{"compound": "SiGe", "space_group": "Pmma", "system": "+1% biaxial strain in the (001) plane", "method": "GFN1-xTB (tight binding)", "V/N [A^3/atom]": 23.3}
{"compound": "Al2NP", "space_group": "P3m1", "system": "+2% biaxial strain in the (0001) plane, other dimensions held", "method": "DFT-PBEsol", "remark": "without LO-TO splitting", "ω_max(Γ) [1/cm]": 626}
{"compound": "Pd2AuBi", "space_group": "Fm-3m", "method": "SCAN", "near-Fermi-level density of states (DOS, window half-width ≈ 0.2 eV) [states/eV per atom]": 0.328, "mean magnitude of the group velocity on the Fermi surface [10⁵ m/s]": 8.784}
{"compound": "GdAu2", "space_group": "P6/mmm", "system": "at 3 GPa", "method": "DFT-PBEsol", "C13 [GPa]": 73.76, "C33 [GPa]": 99.32, "C44 [GPa]": 29.78, "maximum atom-resolved spin moment [Bohr magnetons]": 6.995, "νH": 0.390, "speed of sound (longitudinal, polycrystalline) [km/s]": 3.107}
{"compound": "In2AsSb", "space_group": "C222", "method": "DFT-PBE", "V/N [A^3/atom]": 25.8}
{"compound": "ordered W0.25Mo0.75Te2", "space_group": "P-6m2", "system": "-2% uniaxial strain along [11-20]", "method": "rVV10", "V/N [A^3/atom]": 26.3}
{"compound": "ordered WReS1.5Se2.5", "space_group": "P3m1", "method": "DFT (LDA)", "near-Fermi-level density of states (DOS, window half-width ≈ 0.4 eV) [states/eV per atom]": 0.445}
{"compound": "ReO3-type tungstic oxide", "system": "+1.6% biaxial strain in the (001) plane", "method": "PET-OMat-S (machine-learned potential)", "ΔE vs. the undeformed cell [meV/atom]": 13.61, "mean biaxial stress (tension positive) [GPa]": 9.289}